* K2ZnSiSe4 (Fddd): r²SCAN+rVV10 magnitude of e²qQ/h at the Zn site 2.85 MHz, highest Zn NQR frequency 0.823 MHz, principal EFG component Vzz at the Si site 0.24 ×10²¹ V/m², electric field gradient asymmetry η at the silicon nucleus 0.59, principal EFG component Vzz at the Se site 21.5 ×10²¹ V/m², electric field gradient asymmetry η at the selenium nucleus 0.98
* C₆H₆Cl₂CuN₄ (No. 2): r²SCAN+rVV10 shifted to the HSE06 gap photon energy hν at the 1 per micron onset of direct absorption 3.37 eV, calculated energy difference ΔE (absorption onset minus band gap) 0.21 eV, photon energy hν at the 10 per micron onset of direct absorption 5.25 eV, absorption coefficient at 589 nm from direct transitions 0.00 per μm, theoretical maximum power conversion efficiency of a 0.5 μm thick solar cell from direct absorption 0.8 %